First-principles data

the study of doping limits (r2SCAN+rVV10, against HSE06's band edges) predicts that titanium trisulfide [P2_1/m] has a n-type doping limit below the conduction-band bottom of -0.94 eV, a p-type doping limit above the valence-band top of -0.74 eV and a lower doping limit of -0.94 eV.
DFT (r2SCAN) predicts that a neutral vacant oxygen site in Sr2TiGeO6 [Fm-3m] (O-rich conditions) has a defect formation energy of 5.08 eV.
DFT (r2SCAN) gives Y9CN5F6 [Cm] an energy of formation of -2.71 eV/atom.
DFT (r2SCAN) predicts that BaSc2TiReRuGe [P4/nmm] has a density of 7.10 g/cm³, a cohesive energy of 5.18 eV/atom and a states at Fermi level of 0.595 per eV per atom.
hybrid DFT (HSE06) gives Ca7Mg10Al16Te40 [R3] a theoretical band gap of 2.35 eV.
DFT (r2SCAN) gives Y2Mg7 [R3m] a net moment of 0.00 μB/atom.
DFT (r2SCAN) gives Pd2GaSi [P2_1/m] a theoretical band gap of 0.00 eV.
derived from HSE06, and from the study of self-trapping (r2SCAN, with the carrier's self-interaction removed), with any spin-orbit correction predicts that Bi2TeO6 [Cmce] has a theoretical band gap, with any spin-orbit shift, less the depth of the self-trapped electron's level of 1.98 eV.
hybrid DFT (HSE06) gives LaYB2O6 [P-1] a theoretical least direct gap of 6.74 eV.
hybrid DFT (HSE06) predicts that Hf7Ni8Sn4Sb4 [I-4m2] has a theoretical band gap with spin-orbit coupling of 0.64 eV.
r2SCAN+rVV10 gives Li8Zn4GaGe2VS16 [P-42m] an energy of formation of -1.08 eV/atom.
r2SCAN+rVV10 predicts that CaO3 [P-42_1m] has an energy of formation of -1.53 eV/atom.
r2SCAN+rVV10 predicts that Na2PaI6 [Pnnm] has an energy of formation of -1.28 eV/atom.
DFT (r2SCAN) predicts that SrLa2Ge2Si [Cmcm] has a density of 5.50 g/cm³, an energy above competing phases of 54 meV/atom, a cohesive energy of 4.48 eV/atom and a states at Fermi level of 0.52 per eV per atom.
r2SCAN+rVV10 gives TiZnAl17As19 [P1] an energy of formation of -0.57 eV/atom.
DFT (r2SCAN) gives Ni4PdPtIr2O16 [Cmm2] an energy of formation of -0.80 eV/atom.
DFT (r2SCAN) predicts that a (0 0 1)-oriented Rb2Pd3Se4 surface [Fmmm] has a surface energy of 0.08 J/m2.
hybrid DFT (HSE06) gives CuCdGeO4 [Pnma] a theoretical band gap of 3.07 eV.
DFT (r2SCAN) gives AgPtO3 [C2/m] a volume of 14.8 Å³/atom.
r2SCAN+rVV10 gives NaZnSbSe4 [I-4] a volume of 28.2 Å³/atom.
r2SCANh predicts that K6Ir2O9 [Pmmn] has a net moment of 0.00 μB/atom.
hybrid DFT (HSE06) predicts that SrGeAs2 [I-42d] (non-spin-polarized) has a theoretical band gap of 0.81 eV.
DFT (r2SCAN) predicts that Sm2Zr2O5S2 [I4/mmm] has a volume of 17.1 Å³/atom.
r2SCAN+rVV10 gives Li6Nb5WOF35 [P1] a density of 4.08 g/cm³, an energy above competing phases of 23 meV/atom and a cohesive energy of 5.06 eV/atom.